Calculated properties

crystal; space group; case; theory; remark; result
Pt2GeSn; #59; (001) surface plane, 13.7 Å film; r2SCAN+rVV10; doubtful: it includes the strain energy of another functional's geometry; surface energy γ 1.12 J m-2
zirconium monosulfide; #129; substitutional Au impurity at the Zr site, 1 in 16; AM05; -; average DOS within approximately ±0.4 eV of the Fermi level 0.555 states/eV per atom
GeSe2; I-42d; Sn substituting for Se, 1 in 32; r2SCAN meta-GGA; -; substitution energy E_sub 1.18 eV
Ti8C3N2; #12; -; GGA-PBEsol; -; average DOS within approximately ±0.4 eV of the Fermi level 0.465 states/eV per atom
CaY2Ru; P4/mmm; (110) surface, 9.6 Å film; r2SCAN meta-GGA; -; work function Φ 3.12 eV
RaCd2Sb2; #164; substitutional Au impurity at the Cd site, 1 in 12; PET-MAD-S 1.6+D3(BJ) (machine-learned potential); -; substitution energy E_sub 0.54 eV
yttrium disulfide; #12; (010) surface plane, 8.5 Å film; HSE06 hybrid DFT; -; calculated minimum vertical band gap 2.854 eV
SrHg2In2; #139; (100) surface plane, 9.1 Å film; r2SCAN meta-GGA; -; calculated bandgap 0.00 eV
Zr2AuAg; #99; neutral Zr-on-Ag antisite, 32-atom cell, from the pure elements; r2SCAN+SOC; doubtful: it includes the strain energy of another functional's geometry; E_form 1.16 eV
molybdenum diphosphide; #36; (100) surface plane, 7.8 Å film; MS-PBEl; -; work function Φ 4.11 eV
ScZrN2; R-3m; As substituting for N, 1 in 14; r2SCAN meta-GGA; -; average DOS within approximately ±0.4 eV of the Fermi level 0.240 states/eV per atom
Cu3Sc3SiSe8; P-4; -; GGA-PBEsol; -; formation energy -0.82 eV atom⁻¹